According to r2SCAN with HSE06 band edges, La replacing Al (LaAl) in ordered Ga₀.₈₇₅Al₀.₁₂₅As in F4̄3m (ordered phase of the alloy) has a stable dopant charge state q (the only one) of 0.00 e.